Formula  Space group  System  Theory  Electron-phonon coupling constant λ
Ti3C2As  P63/mmc  -  linear response in r²SCAN  0.86
ZrGa3  I4/mmm  spin-orbit: if heavy  linear response in r²SCAN  0.32
Ag1 Ba1 In4  Cmcm, orthorhombic  -  linear response in r²SCAN  0.60
Ag1 Cu4 Zr1  F-43m, cubic  -  linear response in PBEsol  0.48
C2 Ti1 V1  R-3m, rhombohedral  -  linear response in PBEsol  0.48
Zr4NiP  P4/mcc  -  linear response in r²SCAN  0.58
Tb4N3  I4/mmm  -  linear response in r²SCAN  0.34
Hf2AlC MAX phase  P63/mmc  -  linear response in r²SCAN  0.24
D022 HfGa3  I4/mmm  -  linear response in r²SCAN  0.30
Hf3Al4C6  R-3m  -  linear response in r²SCAN  0.22
Sc3MgC4  Immm  -  linear response in r²SCAN  0.33
Ta4N5  I4/m  -  linear response in PBEsol  0.689
Ca3LaIn4  R-3m  -  linear response in PBEsol  0.51
Rh5 Ru4  I4/mmm, tetragonal  -  linear response in r²SCAN  0.46
Al5 Cu2 Zr1  I4/mmm, tetragonal  -  linear response in r²SCAN  0.28
SrMg2Zn3  P6/mmm  spin-orbit: if heavy  linear response in r²SCAN  0.63
N1 O1 Ti6  P-31c, trigonal  -  linear response in r²SCAN  0.53
Al3 Cu1 Sc2  R-3m, rhombohedral  -  linear response in r²SCAN  0.30
ZrZnAl2  P4/mmm  -  linear response in r²SCAN  0.18
Ni2PdSi4  C2/m  spin-orbit: if heavy  linear response in r²SCAN  0.30
Ba1 Rh2 Zn3  Cmcm, orthorhombic  -  linear response in r²SCAN  0.41
Ti2AlB2  Cmmm  -  linear response in r²SCAN  0.24
Ca1 Sn3  Pm-3m, cubic  -  linear response in PBEsol  0.39
Er3 Rh1 Zn2  P-3m1, trigonal  -  linear response in r²SCAN  0.43
Al5 Sc1 Ti2  P4/mmm, tetragonal  -  linear response in PBEsol  0.34
Au1 La1 Tl2  I4/mmm, tetragonal  -  linear response in PBEsol  0.81
Al2 Ni3 Ti1  P-3m1, trigonal  spin-orbit: if heavy  linear response in r²SCAN  0.18
Ho3O2Se  P-3m1  spin-orbit: if heavy  linear response in r²SCAN  0.83
Co1 Ge1 Nb4  P4/mcc, tetragonal  -  linear response in r²SCAN  0.63
S1 Y2 Zn1  Cmcm, orthorhombic  -  linear response in r²SCAN  0.51
Al2 As1 Ca3 Ge1  Imm2, orthorhombic  -  linear response in PBEsol  0.73
N3 Sc1 Ti2  Immm, orthorhombic  -  linear response in r²SCAN  0.55